| Formula | Space group | Method | Result |
|---|---|---|---|
| intermetallic BaPt6Al12 | #166 | DFT-r2SCAN | principal component of the electric field gradient at the platinum site -7.35 ×10²¹ V/m²; EFG asymmetry parameter η at the Pt site 0.29 |
| barium mercury uranium bromide (BaHgUBr6) | #163 | r2SCAN+rVV10 | principal component of the electric field gradient at the mercury site 1.37 ×10²¹ V/m²; EFG asymmetry parameter η at the Hg site 0.00 |
| NiCu14Au | Amm2 | DFT-r2SCAN | principal component of the electric field gradient at the gold site -8.70 ×10²¹ V/m²; EFG asymmetry parameter η at the Au site 0.47; abs(CQ) for Au 115 MHz; highest ν_NQR(Au) 59.6 MHz |
| intermetallic BaSr2CaPt | #123 | DFT-r2SCAN | principal component of the electric field gradient at the platinum site -1.50 ×10²¹ V/m²; EFG asymmetry parameter η at the Pt site 0.00 |
| cesium mercury molybdenum chloride (Cs2HgMoCl6) | #166 | r2SCAN+U+rVV10 | principal component of the electric field gradient at the mercury site -5.50 ×10²¹ V/m²; EFG asymmetry parameter η at the Hg site 0.00; abs(CQ) for Hg 51.5 MHz; highest ν_NQR(Hg) 25.7 MHz |
| intermetallic La3IrAg | #2 | DFT-r2SCAN | principal component of the electric field gradient at the iridium site -23.6 ×10²¹ V/m²; EFG asymmetry parameter η at the Ir site 0.66; abs(CQ) for Ir 465 MHz; highest ν_NQR(Ir) 249 MHz |
| intermetallic CsBaHg4 | #191 | DFT-r2SCAN | principal component of the electric field gradient at the mercury site 24.4 ×10²¹ V/m²; EFG asymmetry parameter η at the Hg site 0.00 |
| Ca2ScIrO6 | C2/m | DFT-r2SCAN | principal component of the electric field gradient at the iridium site 9.18 ×10²¹ V/m²; EFG asymmetry parameter η at the Ir site 0.12; abs(CQ) for Ir 181 MHz; highest ν_NQR(Ir) 90.8 MHz |
| potassium yttrium gold telluride (KY2AuTe4) | #63 | r2SCAN+rVV10 | principal component of the electric field gradient at the gold site 9.12 ×10²¹ V/m²; EFG asymmetry parameter η at the Au site 0.97; abs(CQ) for Au 121 MHz; highest ν_NQR(Au) 69.2 MHz |
| ordered Hg0.5Zn0.5S | #122 | DFT-r2SCAN | principal component of the electric field gradient at the mercury site 5.66 ×10²¹ V/m²; EFG asymmetry parameter η at the Hg site 0.00; abs(CQ) for Hg 53.0 MHz; highest ν_NQR(Hg) 26.5 MHz |
| HgCd4O5 | C2/m | DFT-r2SCAN | principal component of the electric field gradient at the mercury site 4.31 ×10²¹ V/m²; EFG asymmetry parameter η at the Hg site 0.67; abs(CQ) for Hg 40.3 MHz; highest ν_NQR(Hg) 21.6 MHz |
| YIrAl4Ge2 | R-3m | DFT-r2SCAN | principal component of the electric field gradient at the iridium site -25.6 ×10²¹ V/m²; EFG asymmetry parameter η at the Ir site 0.00; abs(CQ) for Ir 504 MHz; highest ν_NQR(Ir) 252 MHz |
| Mg3Pt2In | Cmmm | DFT-r2SCAN | principal component of the electric field gradient at the platinum site 7.28 ×10²¹ V/m²; EFG asymmetry parameter η at the Pt site 0.66 |
| SrPt2Bi4 | P42/mnm | r2SCAN+rVV10 | principal component of the electric field gradient at the platinum site 5.81 ×10²¹ V/m²; EFG asymmetry parameter η at the Pt site 0.45 |
| intermetallic Ti4Nb4Ir | #139 | DFT-r2SCAN | principal component of the electric field gradient at the iridium site 25.2 ×10²¹ V/m²; EFG asymmetry parameter η at the Ir site 0.00; abs(CQ) for Ir 497 MHz; highest ν_NQR(Ir) 248 MHz |
| intermetallic Y5Ir2Sn | #140 | DFT-r2SCAN | principal component of the electric field gradient at the iridium site -13.4 ×10²¹ V/m²; EFG asymmetry parameter η at the Ir site 0.37; abs(CQ) for Ir 264 MHz; highest ν_NQR(Ir) 135 MHz; principal component of the electric field gradient at the tin site -2.99 ×10²¹ V/m²; EFG asymmetry parameter η at the Sn site 0.00 |
| barium gold nitride (Ba6Au2N) | #14 | DFT-r2SCAN | principal component of the electric field gradient at the gold site 14.8 ×10²¹ V/m²; EFG asymmetry parameter η at the Au site 0.62; abs(CQ) for Au 196 MHz; highest ν_NQR(Au) 104 MHz |
| IrAsBr2 | #156 | r2SCAN+rVV10 | principal component of the electric field gradient at the iridium site -0.40 ×10²¹ V/m²; EFG asymmetry parameter η at the Ir site 0.00; abs(CQ) for Ir 7.84 MHz; highest ν_NQR(Ir) 3.92 MHz |
| intermetallic CaAuInAl | #12 | DFT-r2SCAN | principal component of the electric field gradient at the gold site 7.45 ×10²¹ V/m²; EFG asymmetry parameter η at the Au site 0.79 |
| BiMnO3 | Pnma | r2SCAN+U | principal component of the electric field gradient at the bismuth site -11.6 ×10²¹ V/m²; EFG asymmetry parameter η at the Bi site 0.45; abs(CQ) for Bi 118 MHz; highest ν_NQR(Bi) 19.3 MHz; principal component of the electric field gradient at the manganese site -0.92 ×10²¹ V/m²; EFG asymmetry parameter η at the Mn site 0.66 |
| intermetallic PtAg6Au | #123 | DFT-r2SCAN | principal component of the electric field gradient at the gold site -0.93 ×10²¹ V/m²; EFG asymmetry parameter η at the Au site 0.00; abs(CQ) for Au 12.3 MHz; highest ν_NQR(Au) 6.17 MHz |
| magnesium platinum zinc silicide (Mg2Pt2ZnSi) | #72 | DFT-r2SCAN | principal component of the electric field gradient at the platinum site -13.2 ×10²¹ V/m²; EFG asymmetry parameter η at the Pt site 0.11 |
| intermetallic Fe2RhPt | #123 | DFT-r2SCAN | principal component of the electric field gradient at the platinum site 5.77 ×10²¹ V/m²; EFG asymmetry parameter η at the Pt site 0.00 |
| intermetallic IrAu8 | #139 | DFT-r2SCAN | principal component of the electric field gradient at the iridium site 2.79 ×10²¹ V/m²; EFG asymmetry parameter η at the Ir site 0.00; abs(CQ) for Ir 55.0 MHz; highest ν_NQR(Ir) 27.5 MHz |